First-principles data

PBE0-D3(BJ)//ωB97X-D3(BJ) predicts that the gas-phase dissociative electron attachment e⁻ + SiEtF2 → SiF2⁻ + C2H5 (remark: not checked against measurements) has a minimum energy thermochemically required for the reaction at 0 K of 1.29 eV.
optB86b-vdW on r²SCAN geometries predicts that Ti vacancy migration in TiN (Fm3̄m) (self-diffusion) (remark: not checked against measurements; activation energies built on it missed their lab check) has an activation energy for migration in three dimensions of 3.87 eV.
RPBE ΔSCF on r²SCAN+rVV10 geometries gives a Si atom (in H7NSi3; bonded to 2 H and N, and to Si and Ni of the surface) of reacted trisilylamine (split into H7NSi3 (on Ni and Si), H (on Si) and H (on Ni)) on clean (010)-oriented NiSi surface (Pnma convention, b shorter than a and c) (coverage 0.89 per nm²) (remark: not checked against measurements; the thin slab distorts; the surface is metastable, as it has a lower form; other products may be lower) a Si 2p3/2 core-electron binding energy shift (ΔCEBE) relative to Si attached to 3 H and N in an isolated SiH₃(NSi₂H₆) molecule, once the adsorbate-free surface's work function is added of -1.90 eV.
r²SCAN+rVV10 predicts that a wurtzite-phase Al₀.₆₇Sc₀.₃₃N (0001) layer between two grounded Hf-terminated HfN (111) contacts (8 cation planes thick, ordered alloy with zigzag chains of the rarer cation, rock-salt HfN strained to fit the film, abrupt single-domain model) (remark: not checked against measurements) has an out-of-plane strain at the film centre with respect to bulk constrained to the same in-plane lattice of -0.2 % and a mean out-of-plane polar shift between the cation and anion sublattices in the bulk of 0.50 Å.
ωB97M-V without VV10//ωB97X-D3(BJ) predicts that gaseous AlCl3(C2H4) (name: trichloro(ethylene)aluminium) (remark: not checked against measurements) has an isotropic static electronic polarizability of 13.3 Å^3.
r2SCAN predicts that an O atom (bonded to 2 In and 2 Ga; 2.73 Å from the defect) at an O vacancy holding two H (charge 0; as two H on metals; the missing O was bonded to 1 In and 2 Ga; nearest metals Ga at 1.8 Å, In at 2.1 Å, Ga at 2.9 Å, Ga at 3.0 Å and Ga at 3.3 Å) in amorphous ternary oxide containing indium and gallium in a mole ratio of 1 to 1 (remark: such values missed their lab check; a learned potential made the glass; includes a lasting rearrangement of the glass) has a NQCC C_Q for ¹⁷O of -2.67 MHz and an EFG asymmetry parameter η of 0.42.
BEEF-vdW on rescaled rev-vdW-DF2 geometries predicts that a single Ru_Sc defect 4.8 Å beneath the Sc-terminated ScSi(010) surface (axes c < a < b) (remark: the same calculation in rev-vdW-DF2 missed its lab check on pure metals; run without spin, though it may be magnetic) has a substitution energy of Ru for Sc relative to bulk Ru and bulk Sc of 1.56 eV.
DD-r²SCAN predicts that Pt_Hf in HfZrO₄ (Pc) (an ordered alloy, in its lowest form at each charge) (remark: the supercell may bias an open shell's anisotropy; not checked against measurements) has a lowest principal elastic dipole moment at charge +1 and E_F = E_v (positive sign: defect expands the lattice) of -4.1 eV, an elastic dipole tensor, middle principal component, q = +1, E_F at VBM, positive if the defect expands the lattice of 3.7 eV and a largest eigenvalue of the defect force-dipole tensor at charge +1, with the Fermi level at the valence band edge (positive when the defect expands the lattice) of 10.1 eV.
PBEsol gives a single Mo adatom on Mo(110) with 25% of the surface-layer atoms replaced by Mn (remark: not checked against measurements; the added element's arrangement is assumed) a hopping diffusion barrier E_hop along the lowest-barrier direction of 1.106 eV and an exchange-mechanism migration barrier of the adatom at the surface of 1.282 eV.
RPBE//r²SCAN+rVV10 predicts that the reaction AsH2* + H* → AsH* + H2(g) (elimination from an adsorbed fragment; the group's H leaves with the other site's H) at neighbouring atoms of two dimers in one row (Si-AsH2 and Si-H) on otherwise H-saturated Si(001)(2×1) (2.36 nm² cell) (remark: not checked against measurements) has a reaction energy to separated products at the most favourable site found of 0.98 eV.
r²SCAN+rVV10 predicts that one V atom on free-standing monolayer h-BN with a divacancy (where it lands, in a periodic sheet of 70 atoms) has a highest occupied molecular orbital (HOMO) energy with respect to the vacuum on the atom's side of the sheet of -4.02 eV and an absolute LUMO level on the vacuum scale, atom side of -2.58 eV.
r²SCAN on r²SCAN+rVV10 geometries gives a free-standing (110) film of 16 cation layers cut from zinc blende (F-43m) GaN (indexed on a 4.5 × 4.5 × 4.5 Å cell, bare) (remark: not checked against measurements) a surface energy σ (mean of both faces) of 2.03 J/m^2, an energy relative to bulk wurtzite (P63mc) of 240.6 meV per cation, an energy of the crystal that it was cut from relative to the bulk wurtzite (P63mc) phase of 13.8 meV per cation and an unsigned vacuum potential jump ΔV_vac between opposite faces of 0.00 eV.
transition-state theory on rev-vdW-DF2//r²SCAN+rVV10 gives the reaction Hf(NMe2)4 → C8H23HfN4* + H* (by C-H scission; Hf(NMe2)4 = tetrakis(dimethylamido)hafnium) at a full inhibitor layer of trimethylamine (bound by NMe3 → C3H8N* + ½ H2; 3.4 per nm²) on clean W(110) (1.48 nm² cell, gas at 10 Pa) (remark: not checked against measurements; an unconfirmed saddle; assumes that the H is carried off; the inhibitors move aside, over an unknown barrier; with estimated vibrations) a base-10 logarithm of the per-site net rate in s⁻¹ at 150 °C, assuming no competing reactions of -11.1, a base-10 logarithm of the per-site net rate in s⁻¹ at 250 °C, assuming no competing reactions of -10.3 and a base-10 logarithm of the per-site net rate in s⁻¹ at 350 °C, assuming no competing reactions of -9.7.
HSE06 gives V_N near the Si₃N₄/Al₀.₂₅Ga₀.₇₅N interface on the polar faces of Al₀.₂₅Ga₀.₇₅N (3.3 Å into the Al0.25Ga0.75N from interface 2, the N face, (000-1), of Al0.25Ga0.75N against Si3N4, at a site bonded to 1 Al + 3 Ga) (remark: one site in one model; shallow levels aren't counted) a stable charge state at the VBM of Al₀.₂₅Ga₀.₇₅N of 3 e and a stable charge state at the CBM of Al₀.₂₅Ga₀.₇₅N of -1 e.
PBEsol gives zinc replacing iridium at the pure edge (1/2)⟨110⟩ dislocation in Ir (Fm3̄m) (Burgers vector 1/2⟨110⟩, line along ⟨112⟩, glide plane (111), one defect per 9.4 Å of line) (remark: the same calculation in r2SCAN missed its lab check in other metals) a dislocation binding energy E_b (E_b > 0 means attraction) of 0.57 eV.
LAK on r²SCAN geometries predicts that an O atom (bonded to 3 In; 3.09 Å from the defect) at interstitial H (charge +1; as a hydroxyl; nearest metals In at 2.5 Å, In at 2.5 Å, In at 3.0 Å, In at 3.0 Å and In at 3.0 Å) in amorphous In-Ga-Zn oxide (In:Ga:Zn = 5:1:3) (remark: such values missed their lab check; a learned potential made the glass) has a NQCC C_Q for ¹⁷O of 5.83 MHz.
r²SCAN+rVV10 predicts that the reaction Cl* + H* → HCl(g) (recombinative desorption) at an atom of a step's edge and the lower terrace's nearest (C-Cl and Si-H) on 4H-SiC(0001) with bilayer-height steps and H termination away from the reaction site (2.62 nm² cell) has a ZPE correction to E_a of -0.14 eV and a ΔE_ZPE of the reaction, with the products at infinite separation of -0.12 eV.
LC-ωPBE-D3(BJ)/SMD//B3LYP-D4 gives the aqueous cleavage of the Si-N bond of Si(OPO(OH)2)(OH)2-NHSiH3 (a cluster model of nitride in phosphoric acid) by HF (3 further explicit waters, etchant at 1 mol/L, associative path) (remark: this method missed its lab check; the change with temperature is unreliable; ωB97M-V's Si-N barriers are far below those from measured etch rates) a log10 of the Eyring rate constant per bond (s⁻¹) at 80 °C and 1 M etchant of 8.6.
a collision-limit estimate on ωB97M(2)//PBE0-D3(BJ) predicts that the gas-phase reaction SiH3(NMe2) → SiH2(NMe2) + H (remark: not checked against measurements) has a common logarithm of an upper bound on the high-pressure-limit rate constant in s⁻¹ at 200 °C of -24.6, a common logarithm of an upper bound on the high-pressure-limit rate constant in s⁻¹ at 300 °C of -17.4 and a common logarithm of an upper bound on the high-pressure-limit rate constant in s⁻¹ at 400 °C of -12.3.
ωB97M-V//ωB97X-D3(BJ) predicts that Pt(PF₃)₂⁻(g) → Pt(PF₃)(g) + PF₃⁻(g) (remark: not checked against measurements) has an energy change on dissociation at 0 K of 3.22 eV.
scalar-relativistic r²SCAN gives an isolated pair of neutral Al and Cu atoms (lowest electronic state found) a highest occupied orbital eigenvalue ε_H at 1.1 Å of -4.53 eV, a highest occupied orbital eigenvalue ε_H at 1.2 Å of -4.28 eV, a highest occupied orbital eigenvalue ε_H at 1.3 Å of -4.10 eV, a highest occupied orbital eigenvalue ε_H at 1.4 Å of -3.96 eV, a highest occupied orbital eigenvalue ε_H at 1.5 Å of -4.25 eV and a highest occupied orbital eigenvalue ε_H at 1.6 Å of -4.32 eV.
B2GP-PLYP-D3(BJ)//ωB97X-D3(BJ) predicts that the gas-phase dissociation BH2(iPr) → BH2 + iPr (remark: not checked against measurements) has a BDE(0 K) of 4.06 eV.
LC-ωPBE-D3(BJ)/SMD//B3LYP-D4 gives F⁻-induced Si–Si bond scission in the silicon model cluster SiH₂F–SiH₃ in water (3 further explicit waters, etchant at 1 mol/L, associative path) (remark: this method missed its lab check; the change with temperature is unreliable; rough, as its top isn't a saddle) a log10 of the Eyring rate constant per bond (s⁻¹) at 80 °C and 1 M etchant of -1.7.
r2SCAN predicts that a Zn atom (bonded to 4 O; 3.80 Å from the defect) at interstitial H (charge -1; as a hydroxyl; nearest metals Zn at 2.4 Å, Zn at 2.4 Å, Zn at 2.4 Å, Ga at 2.9 Å and Zn at 2.9 Å) in amorphous ternary oxide containing gallium and zinc in a mole ratio of 1 to 5 (remark: not checked against measurements; a learned potential made the glass; metals trap two of the electrons, and in HSE06 such forms are almost never as stable as charge +1; without the cell's charged background, about 0.2 eV higher per unit of positive charge; with the core hole its sign may differ) has an initial-state contribution to the Zn 1s binding energy shift from the average over Zn atoms in the defect-free film of 0.16 eV and an initial-state Zn 1s core-level shift (CLS) from the same atom's binding energy in the pristine structure of 0.11 eV.
HSE06 predicts that oxygen vacancy near the a-Al₂O₃/a-InGa₃Zn₂O₈ interface (0.8 Å into the amorphous InGa3Zn2O8 from interface 2, total charge 0, reaction: the O vacancy + H2 → 2 H on its cations) (remark: one path at one site in one model; not checked against measurements) has a reverse reaction barrier of 1.45 eV.
LAK on r²SCAN geometries predicts that an O atom (of a hydroxyl; neighbours Ga at 1.95 Å (which has 4 O), Zn at 2.01 Å (4 O), In at 2.35 Å (5 O); H at 0.981 Å; 0.98 Å from the defect) at interstitial H (charge +1; as a hydroxyl; nearest metals Ga at 2.5 Å, Zn at 2.6 Å, Zn at 2.6 Å, Ga at 2.7 Å and In at 2.7 Å) in amorphous multicomponent oxide with In, Ga and Zn cations in a mole ratio of 1:1:2 (remark: such values missed their lab check; a learned potential made the glass) has a NQCC C_Q for ¹⁷O of -5.93 MHz and an EFG asymmetry parameter η of 0.34.
optB88-vdW//r²SCAN+rVV10 gives the reaction [C4H9S]* + MoCl5 → Cl* + [C4H9S]MoCl4 at a full inhibitor layer of butanethiol (bound by BuSH + OH* → C4H9S* + H2O; 4.1 per nm²) on amorphous WO3 with 4.1 OH per nm² (a model of tungsten's native oxide) (1.46 nm² cell) (remark: not checked against measurements; a lower path may exist; an unconfirmed saddle; one patch of a glass that a learned potential made) a saddle-point energy relative to the isolated reactants of 0.15 eV and an energy barrier with respect to the adsorbed state of 1.01 eV.
rev-vdW-DF2 on r²SCAN+rVV10 geometries gives the reaction Si-CH3 + NH3 → Si-NH2 + CH4 of one molecule with one Si-CH3 bond in hydrogenated a-SiCN containing 39 atom % H (Si₃₆N₂₂C₂₈H₅₄ supercell) (mean over 3 typical bonds) (remark: barely checked against measurements; the glass is a bond-switching model; probably about 0.2 eV too low, to judge by coupled cluster on molecules; at some sites it includes the molecule's move from another atom, where it may react more easily) a barrier to reaction from the molecule's energetically most favourable state beside the bond of 1.21 eV.
ωB97M-V//ωB97X-D3(BJ) predicts that gaseous HfCl3(OAc) (name: (acetato)trichlorohafnium) has a Hf 5d character of the added electron's orbital in the geometry-optimised anion of 69 %, a Hf 6s character of the added electron's orbital in the geometry-optimised anion of 21 %, a fraction of the excess-electron orbital not spanned by the occupied free-atom shells at the anion equilibrium geometry of 8 % and a root-mean-square orbital radius r_rms of the excess electron (relaxed anion) of 1.6 Å.
PBE0-D3(BJ)/SMD//B3LYP-D4 predicts that water-induced Si-C bond scission in the Si(CH₂SiH₃)₂F-CH₂SiH₃ cluster model of SiC or SiCO in aqueous solution (3 further explicit waters, in pure water, associative path) (remark: this method missed its lab check; the change with temperature is unreliable) has a log10(k_Eyring/s⁻¹) per bond at 80 °C in pure water of -14.8 and a log10(k_Eyring/s⁻¹) per bond at 160 °C in pure water of -11.2.
rev-vdW-DF2 predicts that CH₃C(CH₃)NCCH/CoSi(100) with mixed Co/Si termination has an adsorption-induced change in zero-point energy of 0.08 eV, a net Bader charge of the adsorbate of -1.72 e, a Δφ on adsorption at 1.17 nm² per adsorbate of -1.05 eV and a wavenumber of the stiffest harmonic adsorbate mode of 3032 cm-1.
r2SCAN gives an N vacancy near the interface of Si4O5N2 on Si(001) (4.1 Å into the amorphous Si4O5N2 from interface 1, at a site bonded to 3 Si) (remark: one site in one model; a metastable level in HSE06; the defect moves or rebonds away from this site; includes a wider rearrangement of the stack; the same calculation in HSE06 missed its lab check) a (+1/0) charge transition level above the Si VBM of 0.63 eV.